DFT results

At the RPBE level, ZB InP ((001) biaxial strain, ε = -3%) shows an E_strain of 13.32 meV/atom and an avg. in-plane stress (+ = tension) of -2.684 GPa. At the GGA-PBEsol level, CuInPI (space group I212121) (+3% biaxial strain in the (100) plane, other dimensions held) shows an E_strain of 12.69 meV/atom and an avg. in-plane stress (+ = tension) of 2.481 GPa. At the GGA-PBEsol level, MgTiCo6C2 (space group P4/mmm, No. 123) (+1% axial strain in the [100] direction) shows an E_strain of 1.222 meV/atom and a tension-positive uniaxial stress of 3.803 GPa. At the PET-OMAD-S+D3(BJ) (machine-learned potential) level, GaAl6N7 (space group R3m, No. 160) ((0001) biaxial strain, ε = -1.5%) shows an E_strain of 7.201 meV/atom and an avg. in-plane stress (+ = tension) of -7.494 GPa. According to r²SCAN+D3(BJ), rocksalt AgCl (+2% (001) biaxial strain, out-of-plane dimension fixed) has an E_strain of 5.291 meV/atom and an avg. in-plane stress (+ = tension) of 2.102 GPa. At the GGA-PBEsol level, Sc2In2Al3N7 (space group Cm, No. 8) (-2.25% (001) biaxial strain, out-of-plane dimension fixed) shows an E_strain of 18.84 meV/atom and an avg. in-plane stress (+ = tension) of -13.24 GPa. According to PET-OMAD-S (machine-learned potential), rocksalt TiN (space group Fm-3m, No. 225) ((001) biaxial strain, ε = +1%) has an E_strain of 3.771 meV/atom and an avg. in-plane stress (+ = tension) of 6.323 GPa. According to GGA-PBEsol, antifluorite Li2O ((111) biaxial strain, ε = +0.8%) has an E_strain of 0.320 meV/atom and an avg. in-plane stress (+ = tension) of 1.397 GPa. At the MACE-MPA-0 (machine-learned potential) level, TiCr3O6 (space group R3) (+2% uniaxial strain along [1-100]) shows an E_strain of 2.206 meV/atom and a tension-positive uniaxial stress of 3.349 GPa. According to CHGNet 0.3.0 (machine-learned potential), Pt2GeSi (space group P2_1/m, No. 11) ((001) biaxial strain, ε = -0.5%) (remark: doubtful: it relaxed to a cell whose proportions differ from the given one's by over 8%) has an E_strain of 0.409 meV/atom and an avg. in-plane stress (+ = tension) of -0.591 GPa. At the MACE-MPA-0 (machine-learned potential) level, PdPt3Si4 (space group Amm2, No. 38) (+1% axial strain in the [010] direction) shows an E_strain of 0.527 meV/atom and a tension-positive uniaxial stress of 1.176 GPa. According to r²SCAN+D3(BJ), NbMo3Se8 (space group Pmm2, No. 25) ((001) biaxial strain, ε = -2.25%) has an E_strain of 9.053 meV/atom and an avg. in-plane stress (+ = tension) of -3.118 GPa. According to GGA-PBEsol, Cu2CdSnO4 (space group C2/m, No. 12) (+2% (001) biaxial strain, out-of-plane dimension fixed) has an E_strain of 10.50 meV/atom and an avg. in-plane stress (+ = tension) of 6.077 GPa. According to SevenNet-l3i5 (machine-learned potential), B2 CoFe (+2% (001) biaxial strain, out-of-plane dimension fixed) has an E_strain of 5.396 meV/atom and an avg. in-plane stress (+ = tension) of 4.335 GPa. According to PET-MAD-S 1.6 (machine-learned potential), vacancy-ordered double perovskite Cs2TeCl6 (-2.4% [110] uniaxial strain, lateral dimensions fixed) has an E_strain of 1.432 meV/atom and a tension-positive uniaxial stress of -0.605 GPa. According to PET-OMAD-S+D3(BJ) (machine-learned potential), LiBr (space group P6_3/mmc, No. 194) (-3% (10-10) biaxial strain, out-of-plane dimension fixed) has an E_strain of 8.718 meV/atom and an avg. in-plane stress (+ = tension) of -2.825 GPa. At the GGA-PBE level, Cs2IBr (space group Fm-3m, No. 225) ((001) biaxial strain, ε = -1.6%) shows an E_strain of 2.060 meV/atom and an avg. in-plane stress (+ = tension) of -0.442 GPa. According to r²SCAN, Sr2ZrSnO6 (space group I4/m, No. 87) ((001) biaxial strain, ε = -0.75%) has an E_strain of 1.597 meV/atom and an avg. in-plane stress (+ = tension) of -2.262 GPa. According to GGA-PBE, wurtzite AlN (space group P63mc) (+3.6% uniaxial strain along [11-20]) has an E_strain of 12.69 meV/atom and a tension-positive uniaxial stress of 10.51 GPa. At the PBE+D3(BJ) level, SO6I2 (space group C2/c, No. 15) (shear strain of +2.25% between the [010] and [100] directions) shows an E_strain of 1.035 meV/atom and a shear stress of 0.887 GPa. At the rev-vdW-DF2 level, Ge8SSe7 (space group Cm) (-2.25% uniaxial strain along [010], other dimensions held) shows an E_strain of 3.525 meV/atom and a tension-positive uniaxial stress of -2.095 GPa. At the MACE-MPA-0 (machine-learned potential) level, CuSn4 (space group Ccce, No. 68) ((010) biaxial strain, ε = +1.5%) shows an E_strain of 2.441 meV/atom and an avg. in-plane stress (+ = tension) of 1.012 GPa. At the MACE-MPA-0 (machine-learned potential) level, MgCdSn2O6 (space group R3, No. 146) (shear strain of +1.8% between the [11-20] and [0001] directions) shows an E_strain of 0.535 meV/atom and a shear stress of 0.758 GPa. According to GGA-PBEsol, CsO (space group Immm) (+1% biaxial strain in the (100) plane) has an E_strain of 0.484 meV/atom and an avg. in-plane stress (+ = tension) of 0.417 GPa. According to MACE-MPA-0+D3(BJ) (machine-learned potential), SrMg2N2 (space group P-3m1, No. 164) ((0001) biaxial strain, ε = -1.2%) has an E_strain of 2.860 meV/atom and an avg. in-plane stress (+ = tension) of -2.764 GPa. According to SevenNet-0 (machine-learned potential), SnSi2O6 (space group C2/c, No. 15) ((100) biaxial strain, ε = +0.5%) has an E_strain of 0.414 meV/atom and an avg. in-plane stress (+ = tension) of 1.042 GPa. At the r²SCAN level, Na2TaNbO6 (space group R3, No. 146) ((0001) biaxial strain, ε = +1.5%) shows an E_strain of 5.506 meV/atom and an avg. in-plane stress (+ = tension) of 4.516 GPa. At the MACE-MPA-0+D3(BJ) (machine-learned potential) level, Ba2SrTi3O9 (space group Cmmm) (-1.5% uniaxial strain along [001]) shows an E_strain of 2.331 meV/atom and a tension-positive uniaxial stress of -4.044 GPa. At the MEAM (force field) level, MnFeCo6 (space group P4/mmm) (+2.4% biaxial strain in the (100) plane) shows an E_strain of 8.031 meV/atom and an avg. in-plane stress (+ = tension) of 4.467 GPa. At the r²SCAN+rVV10 level, TaWMo2Se8 (space group Cm, No. 8) (+1.5% axial strain in the [010] direction) shows an E_strain of 2.323 meV/atom and a tension-positive uniaxial stress of 2.411 GPa. According to r²SCAN, Ge3Si5C4 (space group Pm, No. 6) ((100) biaxial strain, ε = -1.6%) (remark: doubtful) has an E_strain of 5.079 meV/atom. At the GGA-PBE level, PbCdS2 (space group Cm, No. 8) (-1.5% axial strain in the [001] direction) shows an E_strain of 0.997 meV/atom and a tension-positive uniaxial stress of -0.876 GPa.